Calculated properties

With r²SCAN, we obtain for MgCdHg2Se4 in P-1 (-2.4% biaxial strain in the (010) plane) a longest distance from Hg to its first shell of neighbours of 2.502 Å and a strain normal to the (010) plane of 1.879 %.
Calculations on Ga2AlAs3 in Cmc2_1 (under uniaxial strain of -0.5% in the [100] direction) with GGA-PBEsol yield a volume of 22.9 Å³ per atom.
Calculations on RbK2FeF6 in P21/c with PBE+U yield a volume of 18.3 Å³ per atom.
With GGA-PBEsol, we obtain for Ba2LaCoO6 in Fm-3m (+2% biaxial strain in (001), no Poisson relaxation) a net magnetic moment of 0.20 μB per atom.
Calculations on MnFe2Pb3 in Cmmm with GGA-PBEsol yield a net magnetic moment of 1.40 μB per atom.
With LDA, we obtain for Ti4RuRh in P4/mmm (remark: doubtful: it includes the strain energy of another functional's geometry) a formation energy of -0.57 eV per atom.
With r²SCAN, we obtain for Ti2HfMoC4 in C2/m (+1.5% biaxial strain in the (001) plane) a density of states within about 0.2 eV of the Fermi level of 0.324 states/eV per atom, an energy relative to the unstrained cell of 8.974 meV/atom and a mean in-plane stress, positive in tension of 8.709 GPa.
Calculations on Sc6HfZrO2 in Cm with MS0 yield a volume of 19.2 Å³ per atom.
Calculations on ordered W0.75Mo0.25O3 in Pmm2 (under biaxial strain of +1% in the (010) plane) with SevenNet-l3i5 (machine-learned potential) yield a volume of 14.7 Å³ per atom.
Calculations on Fe3TlCd2 in P4/mmm with LDA yield an orbital moment of the most magnetic element of 0.088 μB, a Poisson's ratio (Hill average) of 0.353, a longitudinal speed of sound in a polycrystal of 4.003 km/s, a transverse speed of sound in a polycrystal of 1.910 km/s and an elastic Debye temperature of 258.3 K.
With TASK, we obtain for TaW2S2Se4 in P3m1 a density of states within about 0.2 eV of the Fermi level of 0.404 states/eV per atom.
With LDA, we obtain for Fe7Ni3 in C2/m (remark: doubtful: it includes the strain energy of another functional's geometry) a formation energy of 0.05 eV per atom.